Simulation summary

- MoSSe, Cl incorporated on the Se sublattice in a sheet, dopant: Cl, 8.33%: DFT-LDA work function 4.15 eV